{"compound": "TiSb2", "space_group": "I4/mcm", "system": "(101) surface, 6.5 Å film", "method": "DFT (LDA)", "E_vac − EF [eV]": 4.45}
{"compound": "orthorhombic CrFeTe₂ (010)", "space_group": "#44", "system": "5.7 Å thick layer", "method": "DFT (LDA)", "E_vac − EF [eV]": 4.85}
{"compound": "dhcp aluminum (0001)", "space_group": "#194", "system": "11.8 Å thick layer", "method": "DFT (LDA)", "E_vac − EF [eV]": 4.17, "experiment": "Al (Fm-3m): work function = 4.24 eV (298 K, contact potential difference)"}
{"compound": "monoclinic HfTaSSe₃", "space_group": "#8", "system": "nanosheet, 1 layer thick", "method": "vdW-DF", "E_vac − EF [eV]": 4.99}
{"compound": "monoclinic GeSSe", "space_group": "#10", "system": "nanosheet, 5 layers thick", "method": "PBE+D3(BJ)", "E_vac − EF [eV]": 5.67}
{"compound": "MnP-type PdSn (010)", "system": "6.0 Å thick layer", "method": "DFT (LDA)", "E_vac − EF [eV]": 4.37}
{"compound": "orthorhombic Ti₂CrN₃ (001)", "space_group": "#71", "system": "8.8 Å thick layer", "method": "DFT-r2SCAN", "E_vac − EF [eV]": 3.25}
{"compound": "NiSi2P3", "space_group": "Imm2", "system": "(010) surface, 11.1 Å film", "method": "DFT-r2SCAN", "E_vac − EF [eV]": 5.72}
{"compound": "monoclinic SbTaSe₄", "space_group": "#8", "system": "nanosheet, 2 layers thick", "method": "PBE+D3(BJ)", "E_vac − EF [eV]": 5.36}
{"compound": "orthorhombic PtSi", "space_group": "Pnma", "system": "(001) surface, 9.0 Å film", "method": "DFT-PBEsol", "E_vac − EF [eV]": 4.85, "experiment": "PtSi (Pnma): work function = 5.4 eV (300 K)"}
{"compound": "tetragonal Co₂HfSi₂ (100)", "space_group": "#139", "system": "3.7 Å thick layer", "method": "DFT-PBEsol", "E_vac − EF [eV]": 4.76}
{"compound": "hexagonal TaNbC₂ (112̄0)", "space_group": "#187", "system": "9.1 Å thick layer", "method": "DFT-r2SCAN", "E_vac − EF [eV]": 3.92}
{"compound": "orthorhombic Fe₂CoCu (110)", "space_group": "#47", "system": "8.3 Å thick layer", "method": "DFT-PBEsol", "E_vac − EF [eV]": 4.82}
{"compound": "orthorhombic InGaAlSb₃ (100)", "space_group": "#44", "system": "6.6 Å thick layer", "method": "DFT-PBEsol", "remark": "doubtful", "E_vac − EF [eV]": 4.64}
{"compound": "HfRu", "system": "(110) slab, ≈11-Å-thick layer", "method": "DFT (LDA)", "E_vac − EF [eV]": 4.59}
{"compound": "CdO", "space_group": "Fm-3m", "system": "(110) surface, 8.5 Å film", "method": "DFT-PBEsol", "E_vac − EF [eV]": 4.91}
{"compound": "fluorite-type nickel disilicide (111)", "system": "12.5 Å thick layer", "method": "DFT-PBEsol", "E_vac − EF [eV]": 4.56, "experiment": "NiSi2 (Fm-3m): work function = 5.03 eV"}
{"compound": "orthorhombic HfW (100)", "space_group": "#65", "system": "6.7 Å thick layer", "method": "DFT (LDA)", "E_vac − EF [eV]": 3.83}
{"compound": "monoclinic TiW₄ (110)", "space_group": "#12", "system": "8.4 Å thick layer", "method": "DFT-PBE", "E_vac − EF [eV]": 4.37}
{"compound": "fluorite-type CoSi2", "space_group": "Fm-3m", "system": "(111) surface, 12.3 Å film", "method": "DFT-PBEsol", "E_vac − EF [eV]": 5.05, "experiment": "CoSi2 (Fm-3m): work function = 4.4 eV (approximate mid-value of reported values)"}
{"compound": "orthorhombic Ag₂CuSn (100)", "space_group": "#31", "system": "4.6 Å thick layer", "method": "DFT-PBEsol", "E_vac − EF [eV]": 4.45}
{"compound": "LaNi2B2C", "space_group": "I4/mmm", "system": "(100) surface, 3.8 Å film", "method": "DFT-PBEsol", "E_vac − EF [eV]": 3.96}
{"compound": "InPb", "system": "(010) slab, parent-cubic {110} orientation, thickness of about 10 Å, with replacement of the outermost indium by tin", "method": "DFT (LDA)", "E_vac − EF [eV]": 4.04}
{"compound": "Si2CGe", "space_group": "P3m1", "system": "(11-20) surface, 3.4 Å film", "method": "DFT-PBE", "E_vac − EF [eV]": 4.48}